Simulation summary

[HSE] TlMoHf2 (Cmmm, No. 65): DOS near E_F (about ±0.4 eV) = 0.394 states/eV per atom
[BEEF-vdW] Y2ScPt6Pd3 (C2/m): DOS near E_F (about ±0.4 eV) = 0.706 states/eV per atom, mixing energy relative to YPt2Pd and ScPt2Pd in the P4/mmm structure = 8.635 meV/atom
[HISS] Hf3TiSe5Te3 (P3m1): DOS near E_F (about ±0.4 eV) = 0.166 states/eV per atom
[r²SCAN] Ga4Sb3As (Cm, No. 8): DOS near E_F (about ±0.4 eV) = 0.033 states/eV per atom, highest Gamma-point phonon wavenumber of the calculated cell = 236.1 cm⁻¹, mixing energy relative to GaAs and GaSb in the P63mc structure = 26.64 meV/atom
[HSE] Pd2NiNb3Ti6 (Cmmm, No. 65), [100], [001] shear strain component = +1.12%: DOS near E_F (about ±0.4 eV) = 0.744 states/eV per atom, total energy per atom referenced to zero strain = 0.418 meV/atom, shear stress = 0.736 GPa
[r²SCAN+rVV10] Re9C2N (P-62m, No. 189): DOS near E_F (about ±0.4 eV) = 0.400 states/eV per atom
[SG4] Al2AgSrSi (Imm2, No. 44): DOS near E_F (about ±0.4 eV) = 0.227 states/eV per atom
[HSE06+D3(BJ)] VCu2S4 (P-42m, No. 111): DOS near E_F (about ±0.4 eV) = 0.488 states/eV per atom
[WC] BaCaIn2N2 (Imma): DOS near E_F (about ±0.4 eV) = 0.203 states/eV per atom
[r²SCAN-L] Mo3TiS6Te2 (P3m1, No. 156), +3% isotropic strain within the (0001) plane: DOS near E_F (about ±0.4 eV) = 0.241 states/eV per atom
[HSE06+D3(BJ)] Nb3SeTe8 (C2/m, No. 12), [100], [010] shear strain component = +3.38%: DOS near E_F (about ±0.4 eV) = 0.443 states/eV per atom, total energy per atom referenced to zero strain = 2.183 meV/atom, shear stress = 0.803 GPa
[HSEsol] Fe6AlGaSi4 (I4/mmm), +3% uniaxial strain along [001], other dimensions held: DOS near E_F (about ±0.4 eV) = 0.190 states/eV per atom, total energy per atom referenced to zero strain = 13.34 meV/atom, σ (uniaxial, tension positive) = 13.42 GPa